First-principles data

We ran SCAN on TiNiSi$_4$ (P2/c, No. 13) and found that its DOS within ~0.4 eV of E$_F$ is 0.317 states/eV per atom. We ran r²SCAN on PdNiSi$_2$ (Pmm2, No. 25) (uniaxial [001] strain of -0.75%) and found that its DOS within ~0.4 eV of E$_F$ is 0.258 states/eV per atom. When LiNb2O5 (Pnma) is calculated with optB88-vdW (remark: doubtful: a missing or small moment may come from starting with too little spin, or none), the DOS within ~0.4 eV of E$_F$ is 0.434 states/eV per atom. We ran r²SCAN on WTi2ReS8 (No. 187) (remark: doubtful: the average over energy may be far from the value at the Fermi level itself, and can even change the other way) and found that its DOS within ~0.4 eV of E$_F$ is 0.322 states/eV per atom. When HfSi$_5$C$_5$Sn (P3m1, No. 156) is calculated with r²SCAN (remark: doubtful), the DOS within ~0.4 eV of E$_F$ is 0.172 states/eV per atom. When Ta$_2$Mo$_2$S$_5$Se$_3$ (Pm, No. 6) (+1.5% shear deformation between [100] and [010]) is calculated with PBE+D3(BJ) (remark: doubtful), the DOS within ~0.4 eV of E$_F$ is 0.462 states/eV per atom. When NiPtAg$_2$Ru$_4$ (P4/mmm, No. 123) is calculated with r²SCAN, the DOS within ~0.4 eV of E$_F$ is 1.425 states/eV per atom. When Cu$_2$CoAuP$_2$ (Pmn2$_1$, No. 31) is calculated with GGA-PBE, the DOS within ~0.4 eV of E$_F$ is 0.523 states/eV per atom. We ran GGA-PBE on ZrNbN2 (Imma) and found that its DOS within ~0.4 eV of E$_F$ is 0.398 states/eV per atom. We ran PBE+D3(BJ) on NbSSe (P3m1, No. 156) ((0001)-plane biaxial strain: +2.4%) (remark: doubtful) and found that its DOS within ~0.4 eV of E$_F$ is 0.725 states/eV per atom. When Au$_2$AlPbO$_4$ (P$\bar{6}$m2, No. 187) ((0001)-plane biaxial strain: +1%) is calculated with GGA-PBE, the DOS within ~0.4 eV of E$_F$ is 0.243 states/eV per atom, the energy relative to the unstrained structure is 1.019 meV/atom and the avg. in-plane stress (+ = tension) is 1.344 GPa. When Ta$_3$AlC$_2$ (P6$_3$/mmc, No. 194) ((10$\bar{1}$0)-plane biaxial strain: -0.75%) is calculated with optB88-vdW, the DOS within ~0.4 eV of E$_F$ is 0.200 states/eV per atom. We ran DFT-LDA on AuInCl$_4$ (R$\bar{3}$m, No. 166) (remark: doubtful) and found that its DOS within ~0.4 eV of E$_F$ is 0.934 states/eV per atom. When MgCuO2 (P4mm) is calculated with DFT-LDA (remark: doubtful: it relaxed to a cell whose proportions differ from the given one's by over 8%), the DOS within ~0.4 eV of E$_F$ is 0.362 states/eV per atom. When Hf$_6$CN$_5$ (C2/m, No. 12) (uniaxial [100] strain of +1.6%) is calculated with DFT-LDA, the DOS within ~0.4 eV of E$_F$ is 0.259 states/eV per atom. When W3AlC2 (P63/mmc) (+0.75% biaxial strain in the (0001) plane) is calculated with DFT-LDA, the DOS within ~0.4 eV of E$_F$ is 0.608 states/eV per atom, the energy relative to the unstrained structure is 1.681 meV/atom and the avg. in-plane stress (+ = tension) is 3.365 GPa. We ran GGA-PBEsol on ThMn$_2$ (P6$_3$/mmc, No. 194) (FM state) and found that its DOS within ~0.4 eV of E$_F$ is 1.304 states/eV per atom, its spin polarisation of the electronic states near the Fermi level is -4.78 % and its maximum spin magnetic moment on a single atom is 1.705 Bohr magnetons. When TaW3O8 (Pmmm) (-2.25% biaxial strain in the (100) plane, other dimensions held) is calculated with GGA-PBE, the DOS within ~0.4 eV of E$_F$ is 0.391 states/eV per atom, the energy relative to the unstrained structure is 27.45 meV/atom and the avg. in-plane stress (+ = tension) is -17.54 GPa. We ran GGA-PBE on HfZr$_2$N$_3$ (P2$_1$/m, No. 11) and found that its DOS within ~0.4 eV of E$_F$ is 0.312 states/eV per atom. When Hf2Pt3Se10 (P-3m1) (on the lattice of Ti2Pt3Se10) is calculated with r²SCAN, the DOS within ~0.4 eV of E$_F$ is 0.146 states/eV per atom. When cubic perovskite SrFeO$_3$ (Pm$\bar{3}$m, No. 221) (↑↓↑↓ spin stacking of (111) planes) is calculated with GGA-PBE, the DOS within ~0.4 eV of E$_F$ is 0.318 states/eV per atom and the maximum spin magnetic moment on a single atom is 2.791 Bohr magnetons. In the lab, SrFeO3 (cubic perovskite, Pm-3m) shows an ordered moment of 2.7 μB (for Fe, 77 K, stoichiometric, helical order). When ScTa$_3$Fe$_8$ (P3m1, No. 156) (spin-restricted) is calculated with r²SCAN, the DOS within ~0.4 eV of E$_F$ is 1.397 states/eV per atom. We ran GGA-PBEsol on MnPt$_5$Ni$_6$ (P4/mmm, No. 123) (biaxially strained by +2% in the (001) plane, cell otherwise fixed) and found that its DOS within ~0.4 eV of E$_F$ is 1.460 states/eV per atom, its spin polarisation of the electronic states near the Fermi level is -28.60 %, its maximum spin magnetic moment on a single atom is 3.446 Bohr magnetons, its energy relative to the unstrained structure is 14.79 meV/atom and its avg. in-plane stress (+ = tension) is 9.125 GPa. When Cu$_2$SSe (P3m1, No. 156) (uniaxial [0001] strain of +0.75%) is calculated with GGA-PBE, the DOS within ~0.4 eV of E$_F$ is 0.352 states/eV per atom, the energy relative to the unstrained structure is 0.338 meV/atom and the σ$_{uniaxial}$ (tensile > 0) is 0.921 GPa.